Computed values

Compound & Space group & Case & measured & Functional & Remark & Result \\
\hline
Pb3GeO & No. 221 & - & - & r²SCAN & - & density 9.568 g/cm³; mean distance to the nearest neighbour 2.695 Å; lattice constant a 4.977 Å; mean distance from the Pb site to its 2 nearest neighbours 2.488 Å \\
Ge2SeTe & No. 11 & [100], [010] shear strain component = +2.25% & - & r2SCAN+rVV10 & - & energy relative to the unstrained cell 2.105 meV/atom; shear stress 1.164 GPa \\
ScIn3S6 & No. 155 & R32 ordering, 38% unlike pairs & - & r²SCAN & - & computed band gap 1.71 eV \\
Ti7Mn2 & No. 12 & -0.8% (001) biaxial strain & - & r²SCAN & - & longest distance from Ti to its first shell of neighbours 3.016 Å; strain normal to the (001) plane 0.624 % \\
Y6WS12 & No. 148 & -2.4% (0001) biaxial strain & - & GLLB-SC & - & hole mass (harmonic mean over directions) 0.656 m_e \\
Ta2W4Mo & No. 166 & uniaxially strained by +2.4% along [0001], zero transverse strain & - & r²SCAN & - & density of states within about 0.2 eV of the Fermi level 0.344 states/eV per atom; energy relative to the unstrained cell 10.31 meV/atom; uniaxial stress, positive in tension 8.384 GPa \\
Sr6AlGaO2 & I4/mmm & - & - & PBEsol & - & computed band gap 0.00 eV \\
stannic fluoride & No. 15 & - & - & PBEsol+D3(BJ) & - & mean electron effective mass 0.42 m_e \\
TaMoSi2C4 & No. 156 & - & - & PBEsol & - & volume 11.8 Å³/atom \\
Ti4PAsSb2 & No. 10 & - & - & r²SCAN & - & formation energy -0.82 eV/atom \\
Nb3MnO6 & P6322 & - & - & HSE06 & - & net magnetic moment 0.49 μB/atom \\
Gd2SbO2 & No. 139 & - & - & r²SCAN & doubtful: it includes the strain energy of another functional's geometry & formation energy -2.91 eV/atom \\
Rh5Co & P-3m1 & - & - & rVV10 & - & longitudinal speed of sound in a polycrystal 5.999 km/s; transverse speed of sound in a polycrystal 3.419 km/s; elastic Debye temperature 469.5 K \\
CrNiSi & No. 62 & ↑↑ spin arrangement & - & HSE06 & - & computed band gap 0.00 eV \\
NbCo2Ag & No. 225 & - & - & LDA & - & density of states within about 0.2 eV of the Fermi level 0.428 states/eV per atom; mean Fermi velocity 3.502 10⁵ m/s \\
Sc2Fe2CSn2 & No. 12 & FM state & - & r²SCAN & - & volume 17.2 Å³/atom \\
PbMgZnSe3 & No. 156 & - & - & HSE06 & - & formation energy -0.84 eV/atom \\
LiVPtZn & No. 216 & - & - & LDA & - & bulk modulus 170 GPa \\
Zr2Nb2Ge3 & No. 12 & +2.25% (001) biaxial strain & - & SevenNet-0 (machine-learned potential) & - & energy relative to the unstrained cell 8.317 meV/atom; mean in-plane stress, positive in tension 3.093 GPa \\
Ti6CuTeSe & No. 174 & - & - & r²SCAN & - & volume 16.7 Å³/atom \\
CoNi5 & No. 12 & - & - & PET-OMat-S (machine-learned potential) & - & bulk modulus 197 GPa \\
lithium metatantalate & No. 62 & - & LiTaO3 (R3c): smallest direct gap 4.9 eV (298 K) & GLLB-SC & - & computed smallest direct gap 5.078 eV \\
ZrRhGa & No. 187 & - & - & WC & - & density of states within about 0.2 eV of the Fermi level 0.742 states/eV per atom; mean Fermi velocity 4.381 10⁵ m/s \\
Cs3Ag2Cl3IBr & No. 119 & - & - & r²SCAN & - & hole mass (harmonic mean over directions) 0.785 m_e \\